DFT results

Q: What does r2SCAN give for ZrAu3 intermetallic (Pmmn)?
A: The mean Bader basin volume (Zr) is 13.0 Å³ and the mean Bader basin volume (Au) is 20.0 Å³.

Q: What does r2SCAN give for ZrTiAu2Ge4 (zirconium titanium gold germanide) (P4mm)?
A: The quadrupole coupling size (Ti) is 7.07 MHz and the highest NQR line (Ti) is 1.52 MHz.